Task: estimate the PET-MAD-S 1.6 (machine-learned potential) result for V3Te4 [P6_3/m, hexagonal] (remark: without LO-TO splitting).
Answer: highest-frequency Γ mode without LO–TO splitting 292 cm^-1

Q: What does PBEsol+SOC give for ScAg5Si [P4/mmm]?
A: The DOS within ~0.2 eV of E_F is 0.512 states/eV per atom.

Q: What does OFR2 give for AgInTeSe [I2_12_12_1, orthorhombic]?
A: The computed electronic band gap is 0.20 eV.

Task: estimate the LDA result for CdZnTe2 [Pmm2] (-2% biaxial strain in the (001) plane).
Answer: E(ε) − E(0) 4.517 meV/atom and mean biaxial stress (tension positive) -1.209 GPa

Task: estimate the HISS+SOC result for Sr2CuInO3Se [P4/nmm, tetragonal] (remark: without LO-TO splitting).
Answer: highest-frequency Γ mode without LO–TO splitting 646 cm^-1

Q: What does LDA give for Hg2Zn4S5Se [R3m, rhombohedral] (ε_biax = +1% in the (0001) plane)?
A: The E(ε) − E(0) is 1.623 meV/atom and the mean biaxial stress (tension positive) is 1.220 GPa.

Q: What does r2SCAN give for Ge2SiC [Pmm2, orthorhombic] (ε_biax = +1.5% in the (001) plane)?
A: The computed electronic band gap is 0.00 eV.

Q: What does LAK give for MgZrNi4 [F-43m, cubic]?
A: The DOS within ~0.2 eV of E_F is 0.586 states/eV per atom.